Simulation summary

Compound & Symmetry & Case & Theory & Remark & Result \\
\hline
diamond-cubic germanium & - & carbon–oxygen defect pair (C_{Ge}–O_{i}), energetically preferred configuration in each charge state & DFT-r2SCAN & - & defect relaxation volume for q = 0 -14.0 Å3; biaxial strain coefficient of the defect formation energy ((001) plane, tensile positive), lowest value over all orientations, charge state 0 64 meV/%; maximum dE_f/dε over defect orientations for biaxial tensile strain in the (001) plane, charge state 0 91 meV/%; strain sensitivity of the defect formation energy under [110] uniaxial tensile stress, signed minimum over orientations (q = 0) -7 meV/%; strain derivative of the defect formation energy for uniaxial stress along [110] (tensile strain positive), charge state 0, maximum over defect orientations 79 meV/% \\
wurtzite gallium(III) nitride & - & lithium incorporated on the gallium sublattice (LiGa), energetically preferred configuration in each charge state & DD-r2SCAN & not checked against measurements & Ω_rel for q = -1 with E_F at the valence-band maximum 2.5 Å3; relaxation volume of the defect with charge -1, electron chemical potential at the CBM -3.5 Å3; linear strain dependence of the formation energy under in-plane biaxial tension on (001), defect charge -1, Fermi level pinned at the valence band edge -61 meV/%; first derivative of the defect formation energy with respect to tensile strain, [100] uniaxial stress, q = -1, Fermi level pinned at the top of the valence band -21 meV/% \\
m-hafnia & - & silicon incorporated on the hafnium sublattice (SiHf), energetically preferred configuration in each charge state & DD-r2SCAN & not checked against measurements & defect relaxation volume for q = 0 0.8 Å3; rate of change of formation energy with (001) in-plane biaxial tensile strain at charge 0 100 meV/%; dE_f/dε (uniaxial stress ∥ [100], tensile ε > 0, q = 0) -44 meV/% \\
diamond cubic silicon & - & molybdenum interstitial (Mo_{i}), energetically preferred configuration in each charge state & DFT-r2SCAN & - & defect relaxation volume for q = 0 2.9 Å3; rate of change of formation energy with (001) in-plane biaxial tensile strain at charge 0 -22 meV/%; dE_f/dε (uniaxial stress ∥ [110], tensile ε > 0, q = 0) -10 meV/% \\
low quartz (silicon dioxide) & - & zinc interstitial (Zn_{i}), in the energetically most favorable arrangement on its migration route & DFT-r2SCAN & not checked against measurements & Ω_rel for q = +2 with E_F at the valence-band maximum 4.1 Å3; relaxation volume of the defect with charge +2, electron chemical potential at the CBM 33.9 Å3 \\
beta-silicon nitride & P63/m, no. 176 & carbon–oxygen defect pair (CN–ON), energetically preferred configuration in each charge state & DD-r2SCAN & the pair may not be bound; not checked against measurements & Ω_rel for q = +2 with E_F at the valence-band maximum 0.5 Å3; relaxation volume of the defect with charge +2, electron chemical potential at the CBM 5.0 Å3; linear strain dependence of the formation energy under in-plane biaxial tension on (001), defect charge +2, Fermi level pinned at the valence band edge -196 meV/%; first derivative of the defect formation energy with respect to tensile strain, [100] uniaxial stress, q = +2, Fermi level pinned at the top of the valence band -57 meV/% \\
wurtzite aluminum nitride & - & arsenic incorporated on the nitrogen sublattice (AsN), energetically preferred configuration in each charge state & DFT-HSE06 & the spin is unsure; not checked against measurements & Ω_rel for q = +2 with E_F at the valence-band maximum 15.9 Å3; relaxation volume of the defect with charge +2, electron chemical potential at the CBM 29.9 Å3; linear strain dependence of the formation energy under in-plane biaxial tension on (001), defect charge +2, Fermi level pinned at the valence band edge -185 meV/%; rate of change of the formation energy with uniaxial-stress tensile strain along [100], q = +2, Fermi energy at the valence band edge, lowest value over orientations -90 meV/%; maximum strain derivative of the defect formation energy over orientations, uniaxial tension along [100], charge state +2, Fermi level at the VBM -18 meV/% \\
θ-aluminum oxide & C2/m, no. 12 & vacancy–hydrogen defect pair (Va_{Al}–H_{i}), energetically preferred configuration in each charge state & DFT-HSE06 & not checked against measurements & Ω_rel for q = -1 with E_F at the valence-band maximum -2.6 Å3; relaxation volume of the defect with charge -1, electron chemical potential at the CBM -9.9 Å3 \\
IGZO & P2/m, no. 10 & tungsten–zinc defect pair (WIn–ZnGa), ordered cation arrangement, most stable geometry at each charge q & DFT-r2SCAN & not checked against measurements & Ω_rel for q = +2 with E_F at the valence-band maximum 8.5 Å3; relaxation volume of the defect with charge +2, electron chemical potential at the CBM 14.8 Å3; linear strain dependence of the formation energy under in-plane biaxial tension on (001), defect charge +2, Fermi level pinned at the valence band edge 146 meV/%; first derivative of the defect formation energy with respect to tensile strain, [100] uniaxial stress, q = +2, Fermi level pinned at the top of the valence band -3 meV/% \\
beta-Ga2O3 & C2/m & Cl on O's site next to N on O's site, in its lowest form at each charge & DD-r2SCAN & not checked against measurements & defect relaxation volume for q = 0 12.4 Å3; rate of change of formation energy with (001) in-plane biaxial tensile strain at charge 0 -172 meV/%; dE_f/dε (uniaxial stress ∥ [100], tensile ε > 0, q = 0) -44 meV/% \\
3C-silicon carbide & - & niobium incorporated on the silicon sublattice (NbSi), energetically preferred configuration in each charge state & DFT-r2SCAN & not checked against measurements & Ω_rel for q = +1 with E_F at the valence-band maximum 7.4 Å3; relaxation volume of the defect with charge +1, electron chemical potential at the CBM 7.0 Å3; linear strain dependence of the formation energy under in-plane biaxial tension on (001), defect charge +1, Fermi level pinned at the valence band edge -142 meV/%; first derivative of the defect formation energy with respect to tensile strain, [110] uniaxial stress, q = +1, Fermi level pinned at the top of the valence band -75 meV/% \\
PdAl & P213 & interstitial Pd & DFT-r2SCAN & - & relaxation volume in a 216-site supercell 25.0 Å3; minimum interatomic distance between the defect atom and Al 2.25 Å; Bader net charge of the palladium atom forming the defect -1.66 e \\
HfZrO4 & Pc & Si on Hf's site, an ordered alloy, in its lowest form at each charge & DFT-r2SCAN & not checked against measurements & Ω_rel for q = -1 with E_F at the valence-band maximum 3.2 Å3; relaxation volume of the defect with charge -1, electron chemical potential at the CBM 1.1 Å3 \\
α-molybdenum disilicide & I4/mmm, no. 139 & yttrium incorporated on the molybdenum sublattice (YMo) & RPBE & not checked against measurements & relaxation volume ΔV_rel 14.7 Å3; strain derivative of the formation energy under tensile biaxial strain in the (001) plane -232 meV/%; slope of defect formation energy vs. axial tensile strain, uniaxial stress in the [100] direction -87 meV/% \\
C & Fd-3m & Ga on C's site, in its lowest form at each charge & DFT-HSE06 & - & Ω_rel for q = +1 with E_F at the valence-band maximum 10.7 Å3; relaxation volume of the defect with charge +1, electron chemical potential at the CBM 11.6 Å3; linear strain dependence of the formation energy under in-plane biaxial tension on (001), defect charge +1, Fermi level pinned at the valence band edge -553 meV/%; rate of change of the formation energy with uniaxial-stress tensile strain along [110], q = +1, Fermi energy at the valence band edge, lowest value over orientations -308 meV/%; maximum strain derivative of the defect formation energy over orientations, uniaxial tension along [110], charge state +1, Fermi level at the VBM -240 meV/% \\
m-zirconium dioxide & - & native oxygen interstitial (O_{i}), energetically preferred configuration in each charge state & DD-r2SCAN & not checked against measurements & Ω_rel for q = -2 with E_F at the valence-band maximum 3.2 Å3; relaxation volume of the defect with charge -2, electron chemical potential at the CBM 2.6 Å3; linear strain dependence of the formation energy under in-plane biaxial tension on (001), defect charge -2, Fermi level pinned at the valence band edge 28 meV/%; first derivative of the defect formation energy with respect to tensile strain, [100] uniaxial stress, q = -2, Fermi level pinned at the top of the valence band -13 meV/% \\